First-principles data

(110)-oriented C49 HfSi₂ surface in Cmcm, slab thickness = 14.3 Å; PBE; surface formation energy: 1.82 J m⁻²
CdGa₂O₄ spinel, gallium-site zinc, substituted fraction x = 1/8; LDA; net μ_spin per cell: 1 μ_B; maximum local spin moment: 0.132 μ_B
SnGe₂N₄ in I4̄2d; PBEsol (remark: doubtful); static relative permittivity: 16.8
Li₃Ag₂F₅ in Immm; SevenNet-0 (machine-learned potential) (remark: doubtful: it relaxed to a cell whose proportions differ from the given one's by over 8%); highest zone-center phonon frequency of the computed cell: 425.4 cm-1
InAlO₃ in R32; PBE+D3(BJ); theoretical largest energy gap near the Fermi level: 2.366 eV; theoretical E_LUMO − E_HOMO: 2.366 eV
ordered PbS₀.₂₅Se₀.₇₅ in P4/mmm, neutral sulfur vacancy, 32-atom cell, μ_i = μ_i(pure element); r2SCAN; E_form: 2.54 eV
ZrSSe in P3̄m1, sheet, 3L; HSE06 (remark: doubtful); E_vac − E_VBM: 6.28 eV
ordered In₀.₅Al₀.₅N in P3m1, nitrogen-site sulfur (next to 4 In), 6.25% S-doped; r2SCAN; unit-cell parameter a: 3.340 Å; unit-cell parameter c: 11.11 Å; average distance from the dopant site to its 4 nearest neighbors: 2.449 Å; relative variation of the volume per atom: 3.665 %
MgAl₂ in P3̄m1; LDA; density of states within about 0.4 eV of the Fermi energy: 0.423 states/eV per atom
(110)-oriented 3C-SiC surface, 20.0 Å slab, dangling bonds saturated with H; PBE; E_vac − E_CBM: 3.53 eV
Co2Cu3 in Immm, (001) surface, 6.1 Å film; PBE (remark: doubtful: it includes the strain energy of another functional's geometry); surface formation energy: 1.53 J m⁻²
(100)-oriented TiSi surface in Cmmm, slab thickness = 3.6 Å; r2SCAN; surface formation energy: 1.65 J m⁻²
(001)-oriented fcc Ti surface, slab thickness = 8.2 Å; PBE; density of states within about 0.2 eV of the Fermi energy: 1.679 states/eV per atom
CaZn₃O₄ in R3m; HSE06+D3(BJ); theoretical largest energy gap near the Fermi level: 2.664 eV; theoretical E_LUMO − E_HOMO: 2.664 eV
CaMgC₂N₄ in C2/m, calcium-site strontium, substituted fraction x = 1/4; PBEsol; substitutional energy: 0.51 eV
ordered SnS₁.₇₅Se₀.₂₅ in Pm; PBE+D3(BJ); unit-cell parameter a: 5.838 Å; lattice constant b: 7.377 Å; unit-cell parameter c: 6.387 Å; density: 4.698 g/cm3; average nearest-neighbor distance: 2.588 Å; β (conventional cell): 90.01 °
(112̄0)-oriented MgBeO₂ surface in P3m1, slab thickness = 4.5 Å; HSE06@PBE; theoretical lowest direct bandgap: 4.927 eV
(110)-oriented NiS surface in Fm3̄m, slab thickness = 13.2 Å; PET-OMat-S (machine-learned potential); surface formation energy: 0.59 J m⁻²
(112̄0)-oriented ordered Ga₀.₅Al₀.₅Sb surface in R3m, slab thickness = 8.7 Å; PET-OMat-S (machine-learned potential); surface formation energy: 0.50 J m⁻²
(100)-oriented V₃B₂ surface in P4/mbm, slab thickness = 11.4 Å; r2SCAN; average nearest-neighbor distance: 2.042 Å; z_max − z_min of the slab's atomic positions: 10.30 Å; closest atom–atom distance: 1.727 Å
In5GaPSbAs4 in Cm; SevenNet-l3i5 (machine-learned potential); Hill shear modulus: 21.82 GPa; Hill Young's modulus E_H: 56.73 GPa; highest zone-center phonon frequency of the computed cell: 305.9 cm-1; mixing energy relative to In₅GaPSb₅ and In₅GaPAs₅ in the Cm structure: 9.638 meV per atom
Na₂SnWO₆ in R3̄, tungsten-site molybdenum, substituted fraction x = 1/4; PBE (remark: doubtful: it includes the strain energy of another functional's geometry); substitutional energy: 1.19 eV
VSi2, (001) film, about 10 Å thick, with Ta for the outermost V; RPBE; workfunction: 3.58 eV
ordered Mg₀.₅Cd₀.₅, (110) film, ~8 Å thick, outermost Cd replaced by Ca; LDA; workfunction: 2.05 eV
(001)-oriented HfPdSi surface in Pnma, slab thickness = 15.0 Å; LDA (remark: doubtful: it includes the strain energy of another functional's geometry); surface formation energy: 2.90 J m⁻²
BeGeAs₂ in R3m, germanium-site silicon, substituted fraction x = 1/7; r²SCAN+D3(BJ); density of states within about 0.4 eV of the Fermi energy: 0.040 states/eV per atom
CaF₂ in I4/mmm, neutral interstitial hydrogen atom, biaxial ε_∥ = +1.5% on (001), 24 atoms/cell; PBEsol; maximum atomic displacement in the host lattice: 0.024 Å
GeSiN₂O in Cm, silicon-site aluminum, 16.7% Al-doped; PBEsol; unit-cell parameter a: 5.693 Å; lattice constant b: 9.230 Å; unit-cell parameter c: 5.047 Å; average distance from the dopant site to its 4 nearest neighbors: 1.825 Å; relative variation of the volume per atom: 2.571 %
(101̄0)-oriented Ti₂HfCN₂ surface in P3̄m1, slab thickness = 8.0 Å; r2SCAN; workfunction: 4.08 eV
Hf3TaSe7Te in P3m1, neutral Se vacancy (site 7 of 7), 36-atom cell, from the pure elements; r2SCAN (remark: doubtful: it includes the strain energy of another functional's geometry); E_form: 3.88 eV
MoN in I4/mmm, (110) surface, 8.0 Å film; PBEsol (remark: doubtful: it includes the strain energy of another functional's geometry); surface formation energy: 1.95 J m⁻²
Co₃Ir in Pm3̄m; PBEsol (remark: doubtful); mixing enthalpy (reference states: Ir and Co, both in space group Fm3̄m): 29.23 meV per atom